{"formula": "In₃GaSe₄", "sg": "P3m1, No. 156", "case": "[11̄00] axis strained uniaxially by +1.2%", "xc": "PBE+D3(BJ)", "average volume per atom [A^3/atom]": 28.4}
{"formula": "Ni₃Si₅Bi", "sg": "P3m1, No. 156", "xc": "LDA", "average volume per atom [A^3/atom]": 14.7}
{"formula": "AlGe₂TaO₆", "sg": "Fm3̄m, No. 225", "xc": "r²SCAN+rVV10", "calculated minimum direct band gap [eV]": 2.361}
{"formula": "Mn₂NF", "sg": "R3̄m, No. 166", "xc": "PBE", "remark": "not the ground state", "average volume per atom [A^3/atom]": 10.7}
{"formula": "GeSi₂O₆", "sg": "C2, No. 5", "case": "[001] axis strained uniaxially by +1%", "xc": "optB88-vdW", "calculated band gap [eV]": 4.70}
{"formula": "Sc2Ti2O7", "sg": "C2/m", "case": "+1.5% uniaxial strain along [100], other dimensions held", "xc": "rigid-ion Morse (force field)", "strain energy per atom [meV per atom]": 1.874, "longitudinal stress in uniaxial tension (+) or compression (−) [GPa]": 2.954}
{"formula": "MoTiSTe₃", "sg": "P3m1, No. 156", "xc": "PBE", "remark": "doubtful: it includes the strain energy of another functional's geometry", "formation energy per atom [eV/atom]": -0.57}
{"formula": "NaAlTe₂", "sg": "I4/mcm, No. 140", "xc": "PET-OMAD-S+D3(BJ) (machine-learned potential)", "C44 [GPa]": 15.88, "Voigt-Reuss-Hill Poisson ratio ν_VRH": 0.299}